Calculated properties

Crystal & Case & Functional & Remark & Result \\
\hline
gallium zinc oxide (amorphous, 2 Ga per 1 Zn) & Ga atom (bonded to 4 O at 1.79 to 1.88 Å) (the lower in coupling of 2 such), undefected host, quenched structure no. 4 & LAK on r2SCAN geometries & such values missed their lab check; a learned potential made the glass & quadrupole coupling C_Q of ⁷¹Ga -19.7 MHz \\
amorphous Ga2O3 & Ga atom (bonded to 4 O; 3.34 Å from the defect) at an O vacancy (charge 0; the missing O was bonded to 3 Ga; nearest metals Ga at 1.4 Å, Ga at 1.8 Å, Ga at 2.2 Å, Ga at 2.8 Å and Ga at 3.0 Å) & DFT (r2SCAN) & such values missed their lab check; a learned potential made the glass; the sign means little, as η is near 1 & quadrupole coupling C_Q of ⁷¹Ga 17.4 MHz; field-gradient asymmetry η 0.98 \\
gallium zinc oxide (amorphous, 5 Ga per 1 Zn) & Ga atom (neighbours O at 1.83, 1.86 and 1.88 Å; H at 1.56 Å; nearest metal Ga at 3.19 Å; 1.56 Å from the defect) at an O vacancy holding one H (charge +1; as H on metal; the missing O was bonded to 3 Ga; nearest metals Ga at 1.7 Å, Ga at 2.3 Å, Ga at 2.5 Å, Ga at 2.9 Å and Ga at 3.3 Å) & DFT (r2SCAN) & such values missed their lab check; a learned potential made the glass & quadrupole coupling C_Q of ⁷¹Ga -17.8 MHz; field-gradient asymmetry η 0.34 \\
amorphous mixed oxide of indium, gallium and zinc in the atomic proportions 1:4:1 & Ga atom (neighbours O at 1.82, 1.86 and 1.87 Å; H at 1.59 Å; nearest metal Zn at 3.11 Å; 1.59 Å from the defect) at interstitial H (charge -1; as H on metal; nearest metals Ga at 1.6 Å, Zn at 1.8 Å, Ga at 2.8 Å, Ga at 2.9 Å and In at 3.1 Å) & HSE06 on r2SCAN geometries & such values missed their lab check; a learned potential made the glass; usually not the lowest form at this charge; includes a lasting rearrangement of the glass & quadrupole coupling C_Q of ⁷¹Ga -13.2 MHz; field-gradient asymmetry η 0.43 \\
indium gallium oxide (amorphous, 1 In per 5 Ga) & Ga atom (neighbours O at 1.85, 1.92, 1.92 and 2.04 Å; H at 1.71 Å; nearest metal Ga at 2.91 Å; 1.71 Å from the defect) at interstitial H (charge -1; as H on metal; nearest metals Ga at 1.7 Å, In at 1.8 Å, Ga at 2.3 Å, In at 2.8 Å and Ga at 3.6 Å) & HSE06 on r2SCAN geometries & such values missed their lab check; a learned potential made the glass; usually not the lowest form at this charge & quadrupole coupling C_Q of ⁷¹Ga 9.8 MHz; field-gradient asymmetry η 0.30 \\
amorphous mixed oxide of indium, gallium and zinc in the atomic proportions 3:2:1 & Ga atom (neighbours O at 1.83, 1.85, 1.87 and 1.90 Å; nearest metal In at 3.11 Å; 2.25 Å from the defect) at interstitial H (charge +1; as a hydroxyl; nearest metals Ga at 2.2 Å, Ga at 2.4 Å, Zn at 2.5 Å, In at 3.0 Å and In at 3.0 Å) & LAK on r2SCAN geometries & such values missed their lab check; a learned potential made the glass & quadrupole coupling C_Q of ⁷¹Ga -23.5 MHz; field-gradient asymmetry η 0.27 \\
amorphous mixed oxide of indium, gallium and zinc in the atomic proportions 2:3:1 & Ga atom (neighbours O at 1.82, 1.82, 1.82 and 1.91 Å; nearest metal Zn at 3.04 Å; 2.25 Å from the defect) at an O vacancy (charge +2; the missing O was bonded to 2 In, 1 Ga and 1 Zn; nearest metals In at 2.1 Å, Ga at 2.2 Å, In at 2.3 Å, Zn at 2.6 Å and In at 3.2 Å) & DFT (r2SCAN) & such values missed their lab check; a learned potential made the glass; the sign means little, as η is near 1 & quadrupole coupling C_Q of ⁷¹Ga 22.9 MHz; field-gradient asymmetry η 0.95 \\